Calculated properties

Calculations on CoVAs [#216] with DFT-r2SCAN yield a rigidity modulus of 71 GPa and an elastic modulus of 186 GPa. With DFT-r2SCAN, we obtain for SnCd15Ge16N32 [#1] (temperature: 300, carriers: holes, doping: 19) an effective polar-optical-phonon (POP) energy of 53 meV and a P-wave modulus (AMSET input) of 252 GPa. With DFT-HSE06, we obtain for PtSbAs [#61] a calculated band gap E_g of 0.25 eV. With DFT-r2SCAN, we obtain for In3Y2GdO9 [#185] (remark: the magnetic order is undecided) a net spin moment of 0.47 μ_B/atom.